Simulation summary

At the PBE0-D3(BJ)/SMD//B3LYP-D4 with 12 explicit outer waters level, the reaction [Cu(C3H4N2)(H2O)5]²⁺ + C3H4N2 ⇌ [Cu(C3H4N2)2(H2O)4]²⁺ + H2O in aqueous solution (ligand, in any protonation state: pyrazole) (remark: the same calculation in ωB97M-V/SMD missed its lab check; the method's mean absolute error on like measurements is 2.2 log units) shows a log10 of the binding constant at 25 °C of 5.0.
According to PBE0-D3(BJ)/SMD//B3LYP-D4 with 12 explicit outer waters, the ligand substitution [Mn(H2O)6]²⁺ + C2H2N3⁻ ⇄ [Mn(C2H2N3)(H2O)5]⁺ + H2O in aqueous medium (ligand, in any protonation state: 1,2,4-triazole) (remark: the same calculation in ωB97M-V/SMD missed its lab check; the method's mean absolute error on like measurements is 2.2 log units) has a log10 of the binding constant at 25 °C of 4.0.
According to r²SCAN-D4/SMD//B3LYP-D4 with 12 explicit outer waters, the reaction [Au(H2O)2]⁺ + Cl⁻ ⇌ [AuCl(H2O)] + H2O in aqueous solution (remark: the same calculation in ωB97M-V/SMD missed its lab check; the method's mean absolute error on like measurements is 1.9 log units) has a log10 of the binding constant at 25 °C of 6.5.
According to PBE0-D3(BJ)/SMD//B3LYP-D4 with no outer waters, the reaction [Ru(H2O)6]³⁺ + C9H6NO⁻ ⇌ [Ru(C9H6NO)(H2O)4]²⁺ + 2 H2O in aqueous solution (ligand, in any protonation state: 8-hydroxyquinolinate) (remark: the same calculation in ωB97M-V/SMD missed its lab check; the method's mean absolute error on like measurements is 8.8 log units) has a log10 of the binding constant at 25 °C of 38.0.
According to r²SCAN-D4/SMD//B3LYP-D4 with no outer waters, the reaction of [Ga(H2O)6]³⁺ with C3H3N2⁻ in water to give [Ga(C3H4N2)(OH)(H2O)4]²⁺ and H2O (ligand, in any protonation state: imidazole) (remark: the same calculation in ωB97M-V/SMD missed its lab check; the method's mean absolute error on like measurements is 8.8 log units) has a log10 of the binding constant at 25 °C of 27.1.
According to r²SCAN-D4/SMD//B3LYP-D4 with no outer waters, the reaction of [Cd(H2O)7]²⁺ with C6H4O2²⁻ in water to give [Cd(C6H4O2)(H2O)3] and 4 H2O (ligand, in any protonation state: catecholate) (remark: the same calculation in ωB97M-V/SMD missed its lab check; the method's mean absolute error on like measurements is 8.8 log units) has a log10 of the binding constant at 25 °C of 21.1.
According to PBE0-D3(BJ)/SMD//B3LYP-D4 with 12 explicit outer waters, the reaction [Ru(H2O)6]³⁺ + C6H5O3⁻ ⇌ [Ru(C6H5O3)(H2O)4]²⁺ + 2 H2O in aqueous solution (ligand, in any protonation state: maltolate) (remark: the same calculation in ωB97M-V/SMD missed its lab check; the method's mean absolute error on like measurements is 2.2 log units) has a log10 of the binding constant at 25 °C of 14.4.
At the r²SCAN-D4/SMD//B3LYP-D4 with 12 explicit outer waters level, Au(H2O)2+ + C2H8N2 = Au(C2H9N2)(OH)+ + H2O (aqueous) (ligand, in any protonation state: ethylenediamine) (remark: the same calculation in ωB97M-V/SMD missed its lab check; the method's mean absolute error on like measurements is 1.9 log units; a structure keeps a stray imaginary mode) shows a log10 of the binding constant at 25 °C of 16.2.